Calculations on CO2 adsorbed on the Hf/N-terminated HfN(100) surface with rev-vdW-DF2 (remark: this method missed its lab check; the program warned about an electronic state) yield a surface binding energy of the adsorbate, E_b (negative if bound) of -1.69 eV and a formation energy referenced to gas-phase H2O, CH4 and H2 of 0.29 eV.